| Compound | Case | Functional | Remark | IS energy vs. isolated neutral passivated site + H2O(g) [eV] |
|---|---|---|---|---|
| threefold-coordinated C atom (Si_3≡C•) near the interface of SiO2 on polar 4H-SiC faces | 0.8 Å into the 4H-SiC from interface 2, the C face, (000-1), of 4H-SiC against SiO2, total charge 0, reaction: C-H + H2O → C-OH + H2 | HISS | one path at one site in one model; an end point may not be fully relaxed; not checked against measurements | 1.01 |
| Si dangling orbital (•Si≡Ge2O) in the near-interface region of HfO2/SiO2 on (001)-oriented Si0.75Ge0.25 strained to the Si lattice | 0.4 Å into the Si0.75Ge0.25 from interface 4, the lower (001) face of Si0.75Ge0.25 against SiO2, total charge 0, reaction: Si-H + H2O → Si-OH + H2 | DFT-HSE06 | one path at one site in one model; the molecule starts bonded to another atom; not checked against measurements | -1.16 |